DFT results

1. CaYAuAg (space group F-43m), (110) surface, 7.6 Å film: vdW-DF-C09 (remark: doubtful: it includes the strain energy of another functional's geometry) surface energy 1.20 J/m2
2. Pd3Ag5 (space group Cmmm), point defect Au_Ag (site 2 of 3), 1 of 20 replaced: DFT (PBEsol) substitution energy -0.17 eV
3. MgF2 (space group Pbcn), (010) surface, 11.1 Å thick film: HSE06 hybrid DFT surface energy 0.75 J/m2
4. Mg3Ir2Ag (space group P4/mmm): PET-OMat-S (machine-learned potential) volume 16.1 Å³/atom